Computed values

Calculations on B2 MnPd (-1.2% biaxial strain parallel to (001)) with rev-vdW-DF2 (remark: not the ground state) yield a density of states within about 0.2 eV of the Fermi level of 0.571 states/eV per atom, a spin polarisation near the Fermi level of -54.34 % and a largest spin moment on one atom of 3.911 μB. When unstrained MnPd (P4/mmm) is measured, the ordered moment is 4.4 μB (for Mn, neutron diffraction).

Calculations on B$_2$NP in #31 (at 12 GPa) with DFT (r2SCAN) yield a volume of 8.2 Å³ per atom.

Calculations on ordered Sn$_{0.5}$Ge$_{2.5}$N$_4$ in #216 with DFT (PBEsol) yield a lowest optical phonon at the zone centre (negative if imaginary) of 148.7 cm⁻¹, a mean electronic relative permittivity of 7.318, a mean lattice thermal conductivity at 300 K of 31.13 W/(m K), a mean lattice thermal conductivity at 300 K with a single isotope of each element of 32.75 W/(m K), a long-wavelength refractive index (mean over directions) of 2.705 and a birefringence (extraordinary less ordinary index) of 0.000.

With hybrid DFT (HSE06), we obtain for AlAsGa$_2$Sb$_2$ in #44 (in the unit cell of Ga$_2$AlPSb$_2$) (remark: without LO-TO splitting) a top optical phonon of 348 cm⁻¹.